First-principles data

Calculations on an ordered monolayer of the amine C8H19N (R-NH2 → RNH2*, R = octyl) on clean Cu(111) (surface density 5.21 molecules per nm², 2 in each cell) with rev-vdW-DF2 (remark: this kind of calculation missed its lab check; such tilts were far too large; not every molecule is bonded to the surface) yield an average tail tilt angle from the surface normal of 22.5 °.
With rev-vdW-DF2, we obtain for an ordered monolayer of the carboxylic acid C9H18O2 (R-COOH → RCOO* + ½ H2, R = octyl) on clean Au(111) (surface density 5.49 molecules per nm², 2 in each cell) (remark: this kind of calculation missed its lab check; such tilts were far too large; without the herringbone reconstruction) an average tail tilt angle from the surface normal of 31 °.
Calculations on an ordered monolayer of the phosphonic acid C12H27O3P (R-PO(OH)2 → RPO3H* + H*, R = dodecyl, H* on a surface anion) on unmodified HfO2(-111) in the monoclinic phase (surface density 4.58 molecules per nm², 2 in each cell) with rev-vdW-DF2 (remark: this kind of calculation missed its lab check; such tilts were far too large; a proton has passed between the heads, so the equation gives their average form) yield an average tail tilt angle from the surface normal of 37 °.
Calculations on an ordered monolayer of the alkene C14H25F3 (Si-H* + R-CH=CH2 → Si-CH2CH2R*, R = 12,12,12-trifluorododecyl) on Si(111), with one H on each top Si atom (3.13 molecules per nm², 2 per cell) with rev-vdW-DF2 (remark: this kind of calculation missed its lab check; such tilts were far too large) yield an average tail tilt angle from the surface normal of 56.5 °.